Calculated properties

When trigonal Al3AsP2 (P3m1, trigonal) ((10-10) plane strained biaxially by +2.25%) is calculated with GFN1-xTB (tight binding), the lowest ω_opt(Γ) (< 0 if imaginary) is 61.88 cm^-1.